Calculated properties

PBE predicts that Sr2CaCl6 (I4/mmm) has an orientationally averaged effective hole mass (harmonic average) of 2.239 m0.
RPBE gives Sc5InN6 (C2/m) an orientationally averaged effective hole mass (harmonic average) of 0.524 m0.
In the lab, unstrained GaN (P63mc) shows a hole mass of 0.6 m_e (300 K). PBE predicts that wurtzite gallium(III) nitride (uniaxial strain ∥ [11-20]: +0.5%) has an orientationally averaged effective hole mass (harmonic average) of 0.379 m0, an E_strain of 0.238 meV atom⁻¹ and a uniaxial stress (+ tensile, − compressive) of 1.384 GPa.
SCAN predicts that YAlO3 (yttrium orthoaluminate) (R32) (uniaxial strain ∥ [0001]: -2%) (remark: doubtful) has an orientationally averaged effective hole mass (harmonic average) of 1.727 m0.
PBEsol gives Mg3Zn5O8 (P3m1) (+3% shear, axes [11-20] and [0001]) an orientationally averaged effective hole mass (harmonic average) of 0.906 m0, an E_strain of 1.356 meV atom⁻¹ and a σ_shear of 1.223 GPa.
r2SCAN gives MgZnO2 (Cm) (remark: doubtful) an orientationally averaged effective hole mass (harmonic average) of 1.166 m0.
r2SCAN+D3(BJ)-ATM gives rock-salt potassium fluoride (uniaxial strain ∥ [001]: -2%) (remark: doubtful) an orientationally averaged effective hole mass (harmonic average) of 2.649 m0.
TPSS predicts that AlIn2GaN4 (Cm) (+2.25% shear, axes [010] and [100]) has an orientationally averaged effective hole mass (harmonic average) of 0.231 m0.
PBE gives Ba2LaTaO6 (R-3) (+4.5% isotropic strain within the (0001) plane) (remark: doubtful) an orientationally averaged effective hole mass (harmonic average) of 2.711 m0.
PBEsol predicts that OsSbS (P21/c) has an orientationally averaged effective hole mass (harmonic average) of 0.538 m0.
PBE predicts that K2HgSiSe4 (I-4) (remark: doubtful) has an orientationally averaged effective hole mass (harmonic average) of 2.147 m0.
PBE predicts that Ca5CdO6 (Cm) (uniaxial strain ∥ [100]: -1.5%) (remark: doubtful) has an orientationally averaged effective hole mass (harmonic average) of 1.957 m0.